r²SCAN gives the (311) surface of LiFeIr2 (Fm-3m) a surface energy σ of 2.40 J/m².

r²SCAN gives the (331) surface plane of Co2BeSi (No. 225) a surface energy σ of 2.74 J/m².

r²SCAN predicts that the (112) surface plane of BaZnIn6 (No. 123) has a surface energy σ of 0.56 J/m².

r²SCAN predicts that the (11-1) surface of K3PtO4 (C2/m) has a surface energy σ of 0.19 J/m².

r²SCAN predicts that the (013) surface plane of NbReB2 (No. 38) has a surface energy σ of 2.22 J/m².

r²SCAN predicts that the (112) surface plane of ZrGaAl2 (No. 123) has a surface energy σ of 1.22 J/m².

r²SCAN gives the (121) surface plane of SrCaAlTaO6 (No. 82) a surface energy σ of 1.54 J/m².

r2SCAN+rVV10 predicts that the (110) surface plane of GaB3As4 (No. 121) has a surface energy σ of 1.28 J/m².

r²SCAN gives the (001) surface plane of CsLaPd4Si4 (No. 123) (alternative termination) a surface energy σ of 0.49 J/m².

r²SCAN gives the (210) surface plane of CaSb2O4 (No. 135) a surface energy σ of 0.48 J/m².

r²SCAN gives the (102) surface of AgCuAl2Se4 (I-42m) a surface energy σ of 0.40 J/m².

r2SCAN+rVV10 predicts that the (0001) surface plane of Ni6GaTe8Br3 (No. 164) has a surface energy σ of 0.07 J/m².

r²SCAN gives the (111) surface plane of keatite silicon dioxide (remark: may be polar) a surface energy σ of 2.05 J/m². As measured, SiO2 (phase not stated) has a mean surface energy of 0.307 J/m² (silica).

r²SCAN predicts that the (110) surface plane of Li6Sn8SbBr24 (No. 15) has a surface energy σ of 0.08 J/m².

r2SCAN+rVV10 predicts that the (230) surface plane of Na2CdTiSe4 (No. 7) has a surface energy σ of 0.38 J/m².

r²SCAN predicts that the (1-10) surface of La8PtUTa6O32 (P1) has a surface energy σ of 1.21 J/m².

r²SCAN predicts that the (010) surface plane of Mn2Os3Si (No. 63) has a surface energy σ of 2.49 J/m².

r2SCAN+rVV10 predicts that the (111) surface plane of Li3Al3Sb4 (No. 111) (remark: may be polar) has a surface energy σ of 0.67 J/m².

r²SCAN predicts that the (201) surface plane of Sn2GeO6 (No. 136) has a surface energy σ of 1.43 J/m².

r²SCAN gives the (0001) surface plane of alpha-hafnium molybdate a surface energy σ of 0.13 J/m².

r2SCAN+rVV10 gives the (110) surface plane of KLi2VTe4 (No. 121) a surface energy σ of 0.27 J/m².

r2SCAN+rVV10 predicts that the (001) surface plane of Hf3Ga2Ge2SiTe (No. 119) has a surface energy σ of 0.30 J/m².

r²SCAN predicts that the (001) surface of Cu2CdSiTeS3 (Cm) has a surface energy σ of 0.31 J/m².

r²SCAN predicts that the (121) surface plane of bismuth pyrotitanate (No. 46) has a surface energy σ of 0.74 J/m².

r2SCAN+rVV10 predicts that the (113) surface of Pd4Pt2Au3Bi (P4mm) has a surface energy σ of 1.57 J/m².

r²SCAN predicts that the (10-12) surface plane of hafnium mononitride (No. 194) has a surface energy σ of 2.07 J/m².

r2SCAN+rVV10 predicts that the (001) surface of CsTl3F4 (P4/nmm) has a surface energy σ of 0.16 J/m².

r2SCAN+rVV10 predicts that the (0001) surface plane of CsSc4O2N3 (No. 166) (remark: may be polar) has a surface energy σ of 1.95 J/m².

r²SCAN gives the (101) surface plane of TmAl2Ge2 (No. 129) a surface energy σ of 0.49 J/m².

r²SCAN gives the (011) surface plane of ordered TiGe0.25Si0.75 (No. 11) a surface energy σ of 1.88 J/m².

r²SCAN predicts that the (-131) surface plane of LiCr4N5 (No. 2) has a surface energy σ of 1.19 J/m².

r²SCAN gives the (1-13) surface of In19AlSb4As16 (P1) a surface energy σ of 0.47 J/m².